Simulation summary

An In atom (bonded to 3 C, and to 3 Ir of the surface) of intact adsorbed InMe3 on Ir(111), with a quarter layer of O in fcc hollows (2×2) (coverage 0.98 per nm²) was studied in r2SCAN+rVV10 (remark: at best metastable, as a reacted form is lower), where its shortest In–C bond equals 2.20 Å, its longest In–C bond equals 2.21 Å, its shortest In–Ir bond length to the surface equals 3.16 Å, its longest In–Ir(surf) bond length equals 3.17 Å and its height above the topmost non-hydrogen atom of the adsorbate-free surface equals 1.6 Å.

An In atom (in C2H6In; bonded to 2 C, and to O and Ge of the surface) of reacted InMe3 (split into C2H6In (on Ge and O) and CH3 (on Si)) on Si0.5Ge0.5(100), with OH on each dimer's Si and H on its Ge, on alternate sides of the row (coverage 0.82 per nm²) was studied in r2SCAN+rVV10 (remark: one random arrangement of the alloy; other products may be lower), where its shortest In–C bond equals 2.17 Å, its longest In–C bond equals 2.18 Å, its length of the In-O bond to the substrate equals 2.43 Å, its length of the In-Ge bond to the substrate equals 2.67 Å and its height above the topmost non-hydrogen atom of the adsorbate-free surface equals 1.0 Å.